Within r2SCAN+rVV10, the molybdenum (110) surface with a half-monolayer (2×1) oxygen overlayer in threefold hollow sites, after adsorption of 10.7 chlorine atoms per square nanometer (1.12 nm² supercell) (remark: a rebuilt layer, which a real surface needn't reach; from a provisional projection) is found to have a mean ICOHP of the intact back bonds to Mo, O before the modification (surface Mo bonded to 1 Cl of the added atoms) of -2.33 eV and a mean ICOHP of the intact back bonds to Mo, O after the modification (surface Mo bonded to 1 Cl of the added atoms) of -2.33 eV.